DFT results

compound  symmetry  functional  incompressibility [GPa]
SnGe12Si3  P3m1  GFN1-xTB (tight binding)  65
Ir2 Ni1 Ta1  P4/mmm  HSE06 hybrid DFT  315